Computed values

wolframite-type NaScW₂O₈ / r²SCAN / Bader partial charge averaged over Na sites: 0.90 e / Bader partial charge averaged over Sc sites: 2.15 e / Bader partial charge averaged over W sites: 3.10 e / Bader partial charge averaged over O sites: -1.16 e
orthorhombic CsRb₂PuCl₅ (space group #71) / r2SCAN+U / Bader partial charge averaged over Cs sites: 0.90 e / Bader partial charge averaged over Rb sites: 0.87 e / Bader partial charge averaged over Pu sites: 1.56 e / Bader partial charge averaged over Cl sites: -0.84 e